NbCoIr (P63/mmc); DFT-r2SCAN; single-crystal elastic constant C11: 452 GPa; single-crystal elastic constant C12: 219 GPa; single-crystal elastic constant C13: 120 GPa; single-crystal elastic constant C33: 526 GPa; single-crystal elastic constant C44: 93.8 GPa